According to r²SCAN, orthorhombic Pt2Ba3Sb3 (No. 63) has a formation energy of -1.10 eV per atom.

At the r2SCAN+U level, Ba3V2O7 (I4/mmm) shows a volume of 14.0 Å³ per atom.